DFT results

| Formula | Case | Method | Remark | Result |
|---|---|---|---|---|
| magnesium impurity at the CSL Σ9 (221)[1-10] symmetric tilt boundary in fcc copper | one solute atom per 0.77 nm² | r2SCAN | this method missed its lab check | solute binding energy at the most stable site relative to a substitutional site in bulk Cu, negative if bound -0.33 eV |
| a-HfO2 between two TiN(001) contacts (5.2 extra O/nm²) | O atom (bonded to 2 Hf at 2.05 to 2.07 Å and 1 Ti at 2.13 Å; 2.4 Å from the defect's centre; 2.1 Å into the amorphous HfO2 from the electrode's outer plane) at interstitial O (1.5 Å into the amorphous HfO2 from the electrode's outer plane) in a stack | PBEsol ΔSCF on r2SCAN geometries | atoms' shifts narrowly missed their lab check; one small model of the interface; the stack has a lower, rebuilt form; includes a wider rearrangement of the stack; atoms move off their sites; the oxide's binding energies are probably too high | E_B(O 1s) relative to E_F, calibrated to one measured peak 529.65 eV |